DFT results

A15 Mo3Si (Pm-3n), Ta substituting for Mo, 1 in 24 by vdW-DF2 -> N(E) within ~0.4 eV of EF 0.489 states/eV per atom
AgIn4SbSe8 (R3m), neutral vacancy on the Se sublattice (next to 1 Ag and 3 In), 28-atom host supercell by DFT-PBEsol -> N(E) within ~0.4 eV of EF 0.218 states/eV per atom
Ag3In5Sn (Cm), neutral vacancy on the In sublattice (site 2 of 5), 27-atom host supercell by DFT-r2SCAN -> N(E) within ~0.4 eV of EF 0.398 states/eV per atom
Sr3LaPt8 (Cm), neutral La-on-Sr antisite defect (next to 1 La, 12 Pt and 3 Sr), 36-atom host supercell by HISS -> N(E) within ~0.4 eV of EF 0.508 states/eV per atom
B2 IrAl (Pm-3m), substitutional Li on the Ir site, substituted fraction x = 1/16 by r²SCAN+SOC -> N(E) within ~0.4 eV of EF 0.160 states/eV per atom
V6RuCo (Pm-3), Ni substituting for Co, 1 in 4 by HISS -> N(E) within ~0.4 eV of EF 0.458 states/eV per atom
MgHf2C (R-3m), substitutional B on the C site, substituted fraction x = 1/13 by DFT-r2SCAN -> N(E) within ~0.4 eV of EF 0.411 states/eV per atom
TiPt2SSe5 (P3m1), neutral Pt vacancy (next to 6 Se), 36-atom cell by DFT-r2SCAN -> N(E) within ~0.4 eV of EF 0.258 states/eV per atom
Sr4Sb3 (I-43d), neutral Sb-on-Sr antisite defect, 28-atom host supercell by DFT-PBEsol -> N(E) within ~0.4 eV of EF 0.589 states/eV per atom
Ti2Sn (P63/mmc), substitutional Lu on the Sn site, substituted fraction x = 1/12 by r²SCAN+SOC -> N(E) within ~0.4 eV of EF 0.846 states/eV per atom
TaNbWAl9 (Fmm2), substitutional Si on the Al site (next to 8 Al, 2 Nb, 1 Ta and 1 W), substituted fraction x = 1/27 by DFT-PBEsol -> N(E) within ~0.4 eV of EF 0.358 states/eV per atom
WC-type TaN, substitutional Mo on the Ta site, substituted fraction x = 1/18 by DFT-HSE06 -> N(E) within ~0.4 eV of EF 0.065 states/eV per atom